r²SCAN ΔSCF on r²SCAN+rVV10 geometries gives an F atom (in C4HF6; bonded to C; F-C 1.31 Å; one of 2 alike) of reacted hexafluorobutadiene (turned into C4HF6 (with H from the slab, on Ru)) on H_fcc/Ru(0001) at θ_H = 1 (adsorbate coverage of 0.99 per nm²) (remark: not checked against measurements; other products may be lower) a ΔEB(F 1s) + Φ(adsorbate-free surface), relative to gaseous C₄F₆ F bonded to C at 1.31 Å of -2.17 eV, an initial-state part of the F 1s shift (relative to F bonded to C in gaseous C4F6, F-C 1.31 Å, after adding the adsorbate-free surface's work function) of -0.06 eV and a final-state (screening) part of the F 1s shift (relative to F bonded to C in gaseous C4F6, F-C 1.31 Å, after adding the adsorbate-free surface's work function) of -2.11 eV.